DFT results

formula, system, functional, remark, thermodynamic threshold energy at 0 K [eV]
gas-phase dissociative ionization e⁻ + As(tBu) → As⁺ + tBu + 2 e⁻, -, CCSD(T)//ωB97X-D3(BJ), not checked against measurements; an atom's spin-orbit lowering may be too small, 11.81
the gas-phase dissociative ionization e⁻ + GeH3(NiPr2) → GeH2(NiPr2) + H⁺ + 2 e⁻, -, PBE0-D3(BJ)//ωB97X-D3(BJ), not checked against measurements, 16.80
gas-phase dissociative ionization e⁻ + ScH(vinyl)2 → Sc(vinyl)2 + H⁺ + 2 e⁻, -, r²SCAN-D4//ωB97X-D3(BJ), not checked against measurements, 16.69
gas-phase electron-impact dissociative ionization SiF(NH2)3 + e⁻ → F⁺ + Si(NH2)3 + 2e⁻, -, ωB97M-V//ωB97X-D3(BJ), not checked against measurements, 24.52
gas-phase dissociative electron attachment e⁻ + n-C4F9 → 1-C4F8 + F⁻, parent molecule: nonafluorobutyl radical, ωB97M-V//ωB97X-D3(BJ), not checked against measurements, -0.90
gas-phase electron-impact dissociative ionization HN3 + e⁻ → N⁺ + N2H + 2e⁻, parent molecule: hydrazoic acid, ωB97M-V//ωB97X-D3(BJ), -, 18.89
gas-phase DEA reaction ZrS2 + e⁻ → ZrS + S⁻, -, B2GP-PLYP-D3(BJ)//ωB97X-D3(BJ), not checked against measurements; a ground state's spin is unsure, 3.18
the gas-phase dissociative electron attachment e⁻ + SiCpMe3 → SiMe3⁻ + Cp, -, ωB97M-V//ωB97X-D3(BJ), not checked against measurements, 2.38
Cl-loss channel forming ZrClBr2⁻ in DEA to gaseous ZrCl2Br2, -, PBE0-D3(BJ)//ωB97X-D3(BJ), not checked against measurements; a ground state's spin is unsure, 3.38
gas-phase dissociative electron attachment e⁻ + MoCl2(OEt) → MoCl(OEt) + Cl⁻, -, CCSD(T)//ωB97X-D3(BJ), not checked against measurements, 0.68
gas-phase electron-impact dissociative ionization Si(GeH3)F3 + e⁻ → F⁺ + Si(GeH3)F2 + 2e⁻, -, PBE0-D3(BJ)//ωB97X-D3(BJ), not checked against measurements, 23.97
the gas-phase dissociative ionization e⁻ + CH2=CHCN → CHCHCN⁺ (rearranged) + H + 2 e⁻, parent molecule: acrylonitrile, ωB97M-V//ωB97X-D3(BJ), -, 13.68
the gas-phase dissociative electron attachment e⁻ + HfCp2(OH) → HfCp2 + OH⁻, -, r²SCAN-D4//ωB97X-D3(BJ), not checked against measurements; a ground state's spin is unsure, 3.81
the gas-phase dissociative electron attachment e⁻ + GeH2(OH) → GeH2 + OH⁻, -, B2GP-PLYP-D3(BJ)//ωB97X-D3(BJ), not checked against measurements, 1.45
C6H6⁺ + W + 2e⁻ fragmentation channel of gas-phase W(C6H6) under electron ionization, -, PBE0-D3(BJ)//ωB97X-D3(BJ), not checked against measurements; a ground state's spin is unsure, 11.00
electron-impact ion-pair formation from gas-phase AlHFCl giving AlHF⁺ and Cl⁻, -, ωB97M-V//ωB97X-D3(BJ), not checked against measurements, 9.20
the gas-phase dissociative electron attachment e⁻ + dioxane → C4H7O2 (SMILES [CH]1COCCO1) + H⁻, "parent molecule: 1,4-dioxane", r²SCAN-D4//ωB97X-D3(BJ), not checked against measurements, 3.19
the gas-phase ion-pair formation e⁻ + Ti(SiCl3)Cl3 → Ti(SiCl3)Cl2⁺ + Cl⁻ + e⁻, -, PBE0-D3(BJ)//ωB97X-D3(BJ), not checked against measurements; a ground state's spin is unsure, 8.10
electron-induced dipolar dissociation of gaseous GeCl2(NH2)2 into GeCl2(NH2)⁺ and NH2⁻, -, r²SCAN-D4//ωB97X-D3(BJ), not checked against measurements, 10.61
gas-phase electron-impact dissociative ionization MnI(CO)3 + e⁻ → I⁺ + Mn(CO)3 + 2e⁻, -, B2GP-PLYP-D3(BJ)//ωB97X-D3(BJ), "not checked against measurements; includes a large, rough spin-orbit shift; a ground state's spin is unsure; spin-contaminated", 14.01
fragmentation of a free CH molecule into atomic carbon and the H⁻ anion upon electron capture, -, PBE0-D3(BJ)//ωB97X-D3(BJ), not checked against measurements, 2.83
gas-phase electron-impact dissociative ionization BHBr + e⁻ → Br⁺ + BH + 2e⁻, -, CCSD(T)//ωB97X-D3(BJ), not checked against measurements, 15.16
the gas-phase dissociative ionization e⁻ + SiClBr2I → SiBr2I⁺ + Cl + 2 e⁻, -, PBE0-D3(BJ)//ωB97X-D3(BJ), not checked against measurements, 11.85
the gas-phase ion-pair formation e⁻ + TiF3(NH2) → TiF2(NH2)⁺ + F⁻ + e⁻, -, B2GP-PLYP-D3(BJ)//ωB97X-D3(BJ), not checked against measurements, 10.48